First-principles data

When LaAuGa3 (I4mm, tetragonal) is calculated with DFT-r2SCAN, the La 5d projected DOS at the Fermi level (states/eV per La atom) is 0.40, the La 4f projected DOS at the Fermi level (states/eV per La atom) is 0.077, the Au 5d projected DOS at the Fermi level (states/eV per Au atom) is 0.056, the Ga 4s projected DOS at the Fermi level (states/eV per Ga atom) is 0.041 and the Ga 4p projected DOS at the Fermi level (states/eV per Ga atom) is 0.19. When Y2Pd2Cu15 (R-3m, rhombohedral) is calculated with DFT-r2SCAN, the DOS at the Fermi level is 0.34 per eV per atom.